In experiments on B6As (R-3m), the density is 3.583 g/cm³ (boron carbide type, rhombohedral, 300 K, X-ray). We ran r2SCAN on B6As (R-3m) and found that its density is 3.60 g cm⁻³, its energy above the lowest-energy combination of other phases is -180 meV atom⁻¹ and its atomization energy per atom is 5.93 eV per atom. When BaIn2P2 (P2_1/m) is calculated with r2SCAN+rVV10, the density is 5.24 g cm⁻³, the energy above the lowest-energy combination of other phases is -15 meV atom⁻¹ and the atomization energy per atom is 3.69 eV per atom. We ran r2SCAN on HgAu2SiS4 (I-42m) and found that its density is 7.08 g cm⁻³, its energy above the lowest-energy combination of other phases is 177 meV atom⁻¹ and its atomization energy per atom is 3.20 eV per atom. When VWO4 (Pbcn) is calculated with r2SCAN, the density is 7.87 g cm⁻³, the energy above the lowest-energy combination of other phases is 37 meV atom⁻¹, the atomization energy per atom is 6.41 eV per atom and the N(EF) is 0.32 per eV per atom. Experimentally, CrF4Sr (I-4c2) has a density of 4.11 g/cm³ (direct density measurement). We ran r2SCAN+U on CrF4Sr (I4/mcm) and found that its density is 4.07 g cm⁻³ and its energy above the lowest-energy combination of other phases is -6 meV atom⁻¹. Measurements on CaCrO4 (I41/amd) find a density of 3.22 g/cm³ (293 K). When chromatite (CaCrO4) is calculated with r2SCAN, the density is 3.17 g cm⁻³, the energy above the lowest-energy combination of other phases is -173 meV atom⁻¹ and the atomization energy per atom is 5.35 eV per atom. We ran r2SCAN+rVV10 on AgSbTe (C2/m) and found that its density is 7.10 g cm⁻³, its energy above the lowest-energy combination of other phases is 50 meV atom⁻¹, its atomization energy per atom is 2.85 eV per atom and its N(EF) is 0.21 per eV per atom. We ran r2SCAN+rVV10 on Hg2S3TeZn2 (C2) and found that its density is 6.48 g cm⁻³, its energy above the lowest-energy combination of other phases is 88 meV atom⁻¹ and its atomization energy per atom is 2.57 eV per atom. When Pb6S5 (C2/m) is calculated with r2SCAN+rVV10, the density is 7.76 g cm⁻³, the energy above the lowest-energy combination of other phases is 100 meV atom⁻¹, the atomization energy per atom is 3.58 eV per atom and the N(EF) is 0.05 per eV per atom. When ZnRh2O4 (Fd-3m) is calculated with r2SCAN, the density is 7.20 g cm⁻³, the energy above the lowest-energy combination of other phases is -37 meV atom⁻¹ and the atomization energy per atom is 4.53 eV per atom. When AgFeF5 (C2/c) is calculated with r2SCAN, the density is 4.31 g cm⁻³, the energy above the lowest-energy combination of other phases is 9 meV atom⁻¹ and the atomization energy per atom is 3.76 eV per atom. We ran r2SCAN+rVV10 on AlSe2Sm4 (Cmcm) and found that its density is 6.66 g cm⁻³, its energy above the lowest-energy combination of other phases is 41 meV atom⁻¹ and its N(EF) is 0.64 per eV per atom.